We ran r2SCAN meta-GGA on interstitial B at the coincidence interface of tetragonal WSi2(110) with Si-terminated 3C-SiC(111) (one solute atom per 0.71 nm², matched at 4:9 surface cells, rotated by 0.2°, SiC strained by -1.7% and -2.5%) (remark: not checked against measurements; an idealized interface, with no sites tried inside the SiC; includes a transfer of charge that parted faces wouldn't have) and found that its free-surface segregation energy from an interstitial site in bulk WSi2 (negative if bound) (solute on the SiC fracture surface) is -3.86 eV. When interstitial C at the WSi2(110)/TaN(0001) coincidence interface (tetragonal WSi2, Ta-terminated WC-type TaN) (one solute atom per 0.71 nm², matched at 4:9 surface cells, rotated by 0.2°, TaN strained by 3.1% and 2.3%) is calculated with r2SCAN meta-GGA (remark: not checked against measurements; an idealized interface, with no sites tried inside the TaN; the host has moments that may be an artifact; the conductor would break within itself first), the free-surface segregation energy from an interstitial site in bulk WSi2 (negative if bound) (solute on the TaN fracture surface) is -5.74 eV.